Compound & System & Theory & Remark & Log10 of the reaction probability per collision from the gas (300 °C, if the layer doesn't block it) \\
\hline
decomposition of H$_{2}$O* to OH* + H* over Mo(110) in the presence of coadsorbed cyclopentadienyl (Cp) at 2.3 nm⁻² & A = 1.75 nm² & harmonic transition-state theory on rev-vdW-DF2 & this method missed its lab check on clean surfaces' barriers; any barrier to entering the layer is left out & -0.1 \\